First-principles data

| compound | system | theory | remark | energy relative to the polar o-phase (Pca2_1) film [meV per formula unit] |
|---|---|---|---|---|
| ZrO2:Y (Pca2₁, 6.25% cation-site substitution, 1.56% of O sites vacant for charge balance) | clamped to the polar phase's (001) plane at -1% biaxial strain, in its own lowest orientation, one quasi-random Zr30Y2O63 cell | PBEsol | not checked against measurements | 0.0 |
| HfO2, tetragonal, S.G. P42/nmc | clamped to the polar phase's (101) plane at +1% biaxial strain, in its own lowest orientation | HSE06 on r2SCAN+rVV10 geometries | the same calculation in r2SCAN+rVV10 missed its lab check | 75.3 |
| polar orthorhombic (Pca21) ZrO2 | clamped to the polar phase's (001) plane at +2% biaxial strain, in its own lowest orientation | RPA@r2SCAN on r2SCAN+rVV10 geometries | not checked against measurements | -14.8 |
| HfO2:Si (6.25 cat%) in the monoclinic P21/c phase | clamped to the polar phase's (111) plane at -2% biaxial strain, in its own lowest orientation, one quasi-random Hf30Si2O64 cell | PBEsol | not checked against measurements; the monoclinic phase is strongly distorted | -36.4 |
| antipolar orthorhombic (Pbca) Hf0.5Zr0.5O2 with Sc on 6.25% of the cation sites and compensating vacancies on 1.56% of the O sites | clamped to the polar phase's (001) plane at 0% biaxial strain, in its own lowest orientation, one quasi-random Hf15Zr15Sc2O63 cell | r2SCAN+rVV10 | not checked against measurements | -12.2 |
| non-polar orthorhombic (Pbcn) HfO2 with Ba on 3.12% of the cation sites and compensating vacancies on 1.56% of the O sites | clamped to the polar phase's (001) plane at -3% biaxial strain, in its own lowest orientation, one quasi-random Hf31BaO63 cell | r2SCAN+rVV10 | not checked against measurements | 9.4 |
| P21/c ZrO2 with 3.12% of the cations replaced by Mg, charge-balanced by O vacancies at 1.56% site concentration | clamped to the polar phase's (111) plane at 0% biaxial strain, in its own lowest orientation, one quasi-random Zr31MgO63 cell | PBEsol | not checked against measurements; the monoclinic phase is strongly distorted | 33.2 |
| Ti-doped antipolar orthorhombic Pbca Hf0.5Zr0.5O2 with 6.25% of the cation sites occupied by Ti | clamped to the polar phase's (001) plane at 0% biaxial strain, in its own lowest orientation, one quasi-random Hf15Zr15Ti2O64 cell | HSE06 on r2SCAN+rVV10 geometries | not checked against measurements | -3.4 |
| Hf0.5Zr0.5O2:Ga (Pca2₁, 6.25% cation-site substitution, 1.56% of O sites vacant for charge balance) | clamped to the polar phase's (001) plane at +1% biaxial strain, in its own lowest orientation, one quasi-random Hf15Zr15Ga2O63 cell | LDA | not checked against measurements | -4.6 |
| tetragonal (P42/nmc) ZrO2 with Ti on 6.25% of the cation sites | clamped to the polar phase's (111) plane at -1% biaxial strain, in its own lowest orientation, one quasi-random Zr30Ti2O64 cell | r2SCAN | the same calculation in r2SCAN+rVV10 missed its lab check | 13.7 |
| Hf0.5Zr0.5O2:Mg (Pca2₁, 3.12% cation-site substitution, 1.56% of O sites vacant for charge balance) | clamped to the polar phase's (111) plane at -1% biaxial strain, in its own lowest orientation, one quasi-random Zr16Hf15MgO63 cell | LDA | not checked against measurements | 0.0 |
| tetragonal (P42/nmc) Hf0.5Zr0.5O2 with Si on 6.25% of the cation sites | clamped to the polar phase's (001) plane at -2% biaxial strain, in its own lowest orientation, one quasi-random Hf15Zr15Si2O64 cell | HSE06 on r2SCAN+rVV10 geometries | the same calculation in r2SCAN+rVV10 missed its lab check; the tetragonal cell is distorted, and is tetragonal only on average | -49.4 |